First-principles data

| Crystal | Symmetry | System | Functional | Remark | Result |
|---|---|---|---|---|---|
| MgTa2O6 | P42/mnm | -1.6% uniaxial strain along [110] | hybrid DFT (HSE06) | without LO-TO splitting | highest Γ-point phonon frequency 917 cm^-1 |
| Al1 Ga1 In2 Sb4 | Amm2 | - | DFT (r2SCAN) | doubtful: the gap is so narrow that the bands may be inverted | me* 0.03 m₀ |
| Hg1 Mg2 Se4 Zn1 | P-4m2 | - | DFT (r2SCAN) | - | crystallographic density Dx 5.006 g cm⁻³; mean distance to the closest neighbouring atom 2.548 Å; unit-cell parameter a 4.197 Å; unit-cell edge length c 11.87 Å; avg. NN distance at the Se site (4 neighbors) 2.572 Å |
| Au1 Ni2 Sn1 | Fm-3m | - | PET-OMAD-S (machine-learned potential) | - | volume per atom 14.1 Å³ per atom |
| Ag2 Ni1 S4 Sn1 | Fmm2 | - | optB86b-vdW | doubtful: it includes the strain energy of another functional's geometry | E_form -0.28 eV per atom |
| Cd2 Mg1 O5 Zn2 | Imm2 | - | DFT (r2SCAN) | without LO-TO splitting | highest Γ-point phonon frequency 582 cm^-1 |
| Al3 Pt4 W1 | P4/mmm | - | hybrid DFT (HSE06) | - | volume per atom 14.5 Å³ per atom |
| B1 Pt2 | P6_3/mmc | - | PET-OMat-S (machine-learned potential) | - | E_form -0.19 eV per atom |
| Ga1 Mn1 Zn1 | P4/nmm | - | SevenNet-0 (machine-learned potential) | - | E_form -0.02 eV per atom |
| Cu1 Sn1 Y1 | P6_3mc | - | DFT (r2SCAN) | without LO-TO splitting | highest Γ-point phonon frequency 195 cm^-1 |
| Al1 Mo1 Ni1 Ru1 | F-43m | - | DFT (r2SCAN) | - | minimum optical phonon frequency ω_min at the Γ point (imaginary modes negative) 141.8 cm^-1 |
| alpha-magnesium sesquicarbide | - | -2.4% isotropic strain within the (001) plane | DFT (LDA) | - | minimum optical phonon frequency ω_min at the Γ point (imaginary modes negative) 100.1 cm^-1; average electronic part of the relative permittivity 5.649; isotropically averaged refractive index n(λ → ∞) 2.377 |